DFT results

Calculations on Zr3TaMo8 (space group R3m) with r²SCAN yield a theoretical Eg of 0.00 eV.